Computed values

[r2SCAN+SOC] orthorhombic Pt5Sn [Cmmm], (0 1 0) surface, 11.9 Å film: density of states within about 0.2 eV of the Fermi level = 0.766 states/eV per atom
[r2SCAN+rVV10] Ti2Co3Sn2 [R3m], Al substituting for Co (site 2 of 3), 1 in 12: density of states within about 0.4 eV of the Fermi level = 0.267 states/eV per atom, spin polarisation near the Fermi level = 44.07 %, net spin moment of the cell = 8 μB, largest spin moment on one atom = 1.476 μB
[HSE06] tetragonal VPd2Cu [P4/mmm], (1 1 0) surface, 3.8 Å film: work function = 4.6 eV
[TM] orthorhombic InGa2Al5N8 [Pmm2], neutral vacant nitrogen site (Va(N)) (site 2 of 6), 32-atom cell, from the pure elements (remark: doubtful: it includes the strain energy of another functional's geometry): defect formation energy = 4.3 eV
[r2SCAN] trigonal MgZn5Te6 [P3m1], aluminum on the zinc site (Al(Zn)) (site 2 of 5), 1 in 15: substitution energy = 1.4 eV
[r2SCAN] tetragonal VPt8 [I4/mmm], (1 1 0) surface, 17.6 Å film: work function = 5.4 eV
[PBEsol] tetragonal TaPd2Cu [I4/mmm], (1 0 0) surface, 7.7 Å film: work function = 4.9 eV
[r2SCAN+D3(BJ)] trigonal HfPt4Se10 [P-3m1], neutral interstitial selenium (Se(i)), 45-atom cell: density of states within about 0.4 eV of the Fermi level = 0.189 states/eV per atom
[SevenNet-l3i5 (machine-learned potential)] Co5PtAl2 [Amm2]: volume = 12 Å³/atom
[HSE06] monoclinic La3PtCu [C2/m], (0 1 0) surface, 6.1 Å film: work function = 2.8 eV
[SOGGA] tetragonal ZrTa2Si2 [P4/mbm]: density of states within about 0.2 eV of the Fermi level = 0.246 states/eV per atom
[MS-B86bl] monoclinic FrRbCu2Te2 [Cm] (remark: doubtful: it includes the strain energy of another functional's geometry): energy of formation = -0.6 eV/atom
[r2SCAN+SOC] tetragonal InGa2Al2N5 [I4mm], neutral aluminum-on-gallium antisite (Al(Ga)) (6-fold site), 50-atom cell: calculated widest gap near the Fermi level = 1.009 eV, calculated gap between filled and empty levels = 1.009 eV
[PBEsol+D3(BJ)] monoclinic Al6P5Sb [C2], (1 0 0) surface, 5.9 Å film (remark: doubtful: it includes the strain energy of another functional's geometry): surface energy = 1.3 J/m2
[r2SCAN] orthorhombic Mg3Au2Zn2 [Cmmm], (1 0 0) surface, 10.1 Å film: work function = 4.1 eV
[r2SCAN] monoclinic Rb2SrZn2SeS3 [Cm] (remark: doubtful): hole mass (harmonic mean over directions) = 1.025 m_e